Computed values

AlMe2(OiPr) adsorbed on bare C54-TiSi2(001), coverage 0.64 per nm², intact; r2SCAN+rVV10 (remark: the thin slab distorts; the surface is metastable, as it has a lower form; a bond of the surface opens); deformation energy of the surface 0.67 eV; deformation energy of the adsorbate 2.12 eV; interaction energy of the deformed adsorbate and surface -5.47 eV; nonlocal dispersion term of the adsorption energy -0.63 eV
Cl2 on the (001) face of fluorinated monoclinic HfO2 with 7.6 bridging F/nm², coverage 0.95 per nm², intact; r2SCAN+rVV10 (remark: one of several forms of this termination; the surface is metastable, as it has a lower form); deformation energy of the surface 0.05 eV; deformation energy of the adsorbate 0.01 eV; interaction energy of the deformed adsorbate and surface -0.69 eV; nonlocal dispersion term of the adsorption energy -0.22 eV; zero-point energy change on adsorption 0.03 eV; highest harmonic wavenumber of the adsorbate 483 cm-1
BCl3 adsorbed on α-quartz SiO2(0001) with 9.7 geminal silanols per nm², coverage 0.70 per nm², intact; r2SCAN+rVV10; deformation energy of the surface 0.60 eV; deformation energy of the adsorbate 1.12 eV; interaction energy of the deformed adsorbate and surface -2.42 eV; nonlocal dispersion term of the adsorption energy -0.30 eV; zero-point energy change on adsorption 0.03 eV; highest harmonic wavenumber of the adsorbate 800 cm-1
SiCl4 on Ge(110) whose top Ge atoms each carry one H, coverage 0.74 per nm², intact; r2SCAN+rVV10; deformation energy of the surface 0.00 eV; deformation energy of the adsorbate 0.00 eV; interaction energy of the deformed adsorbate and surface -0.30 eV; nonlocal dispersion term of the adsorption energy -0.23 eV; zero-point energy change on adsorption 0.01 eV; highest harmonic wavenumber of the adsorbate 615 cm-1
N2 on clean Ti(0001), coverage 0.84 per nm², intact; r2SCAN+rVV10 (remark: the slab's magnetism is unchecked; the slab's magnetism is probably much exaggerated); deformation energy of the surface 0.41 eV; deformation energy of the adsorbate 2.65 eV; interaction energy of the deformed adsorbate and surface -6.92 eV; nonlocal dispersion term of the adsorption energy -0.18 eV; zero-point energy change on adsorption 0.05 eV; highest harmonic wavenumber of the adsorbate 1137 cm-1
N2H4 on O-precovered Mo(110) (half monolayer, threefold hollows, 2×1 periodicity), coverage 0.89 per nm², intact; r2SCAN+rVV10; deformation energy of the surface 0.35 eV; deformation energy of the adsorbate 0.32 eV; interaction energy of the deformed adsorbate and surface -2.40 eV; nonlocal dispersion term of the adsorption energy -0.33 eV; zero-point energy change on adsorption 0.10 eV; highest harmonic wavenumber of the adsorbate 3494 cm-1
Al(OEt)3 adsorbed on hydroxylated α-Al2O3(0001), with 15.3 bridging OH per nm², coverage 0.73 per nm², intact; r2SCAN+rVV10; deformation energy of the surface 0.60 eV; deformation energy of the adsorbate 1.13 eV; interaction energy of the deformed adsorbate and surface -4.63 eV; nonlocal dispersion term of the adsorption energy -0.64 eV
HNMe2 adsorbed on bare β-Mo2N(001), coverage 0.69 per nm², intact; r2SCAN+rVV10 (remark: the surface is metastable, as it has a lower form); deformation energy of the surface 0.12 eV; deformation energy of the adsorbate 0.03 eV; interaction energy of the deformed adsorbate and surface -1.71 eV; nonlocal dispersion term of the adsorption energy -0.36 eV